First-principles data

Q: What does PBEsol+DMFT give for ScIrCoIn [F-43m]?
A: The computed band gap is 0.0 eV.

Task: estimate the DFT-HSE06 result for SnAlNaTeSe3 [P1] (at 2 gigapascals).
Answer: computed smallest direct gap 2.853 eV